Calculated properties

Task: estimate the DFT (PBEsol) result for tetragonal BaNi₂As₂ (at the r2SCAN equilibrium geometry).
Answer: areal ballistic conductance for transport normal to the (001) plane 0.349 ×10¹⁵ S/m², areal ballistic conductance for transport normal to the (100) plane 0.761 ×10¹⁵ S/m², areal ballistic conductance for transport normal to the (110) plane 0.762 ×10¹⁵ S/m², areal ballistic conductance for transport normal to the (101) plane 0.742 ×10¹⁵ S/m² and areal ballistic conductance for transport normal to the (111) plane 0.751 ×10¹⁵ S/m²

Task: estimate the LDA on rescaled PBEsol geometries result for the [11̄0]-oriented step edge on the (110) face of NiAl (Pm3̄m, cubic) (unreconstructed single-layer step, vicinal (2 2 1̄) surface, terrace width 5.7 Å, most stable edge termination in PBEsol at mid-range chemical potentials, lowest-coordinated atom 7-fold Al, excess of 0.5 Al atoms per period relative to bulk plus terraces) (remark: such dipoles came out smaller than the few measured ones).
Answer: dipole moment per step-edge period μ_step (positive for a work function decrease) 0.227 D